Formula, Case, Method, Remark, Result
"hydroxylated anatase TiO2(001), with 4.7 terminal OH per nm²", "reaction OH* + CF3COOH → O2CCF3* + H2O (surface group's replacement), 1.28 nm² cell", HSE06-D3(BJ)//r²SCAN+rVV10, not checked against measurements; a higher saddle may lie on the way; the saddle covers only a later part of the step; the saddle covers only part of the step, reverse barrier height with respect to the products in their adsorbed state -0.04 eV
single Ta adatom at a square-microfacet (A-type) step on the Pd(111) surface, -, transition-state theory on RPBE with PBEsol's prefactor, "the same calculation in r2SCAN+rVV10 missed its lab check on barriers; the adatom is metastable, as it's lower once it enters or rearranges the surface; the slab's magnetism may be an artefact; the prefactor is assumed, and may be tenfold off", terrace hopping rate per path at 25 °C 4.8e+09 s⁻¹; terrace hopping rate per path at 100 °C 1.8e+10 s⁻¹; terrace hopping rate per path at 250 °C 7.8e+10 s⁻¹
the reaction HCOOH* → COOH* + H* on Pt(111), -, rev-vdW-DF2, -, "d(C–H) at the transition state for the bond being cleaved 1.34 Å; imaginary frequency of the transition state (magnitude, rigid slab) 332 cm^-1; total net Bader charge of the adsorbed species in the TS geometry 0.08 e; zero-point energy correction to the forward activation energy -0.12 eV"
interstitial O near the interface of orthorhombic HfO2(100) on amorphous SiO2, "0.5 Å into the amorphous SiO2 from interface 1, bonded to 1 Hf + 1 O at charge +1, bonded to 1 Hf + 1 Si at charge -2", hybrid DFT (HSE06), one site in one model; a metastable level; this method missed its lab check; includes rebonding, mass-weighted displacement ΔQ between charge states 0 and -1 9.1 amu^½ Å